DFT results

Crystal; Space group; Case; Theory; Remark; Result
tetragonal SrNi2Si2 (strontium nickel silicide); I4/mmm, tetragonal; (101) surface plane, 3.7 Å film; PBEsol+DMFT; -; "largest lasting moment of a d shell in the paramagnet 0.041 μB; largest instantaneous moment of a d shell 0.957 μB; mass enhancement of the quasiparticles 1.085"
orthorhombic MnFe3Co intermetallic; Imm2, orthorhombic; (010) surface plane, 3.5 Å film; DFT-HSE06; doubtful: it includes the strain energy of another functional's geometry; surface energy 1.0 J/m2